Calculated properties

crystal & symmetry & theory & result \\
\hline
hexagonal beryllium nitride & - & r²SCAN with spin–orbit coupling & spin splitting ΔE$_{VB}$ 0.00 meV; valence-band spin-splitting constant 0.00 eV Å; SOC-induced conduction-band spin splitting 0.00 meV; spin-splitting coefficient α$_{CB}$ 0.00 eV Å \\
V$_{5}$Ge$_{2}$As & I4/mcm & r2SCAN & N_3d(E$_{F}$) of V in states/(eV·V atom) 1.15; N_4s(E$_{F}$) of Ge in states/(eV·Ge atom) 0.004; N_4p(E$_{F}$) of Ge in states/(eV·Ge atom) 0.099; N_4s(E$_{F}$) of As in states/(eV·As atom) 0.005; N_4p(E$_{F}$) of As in states/(eV·As atom) 0.064 \\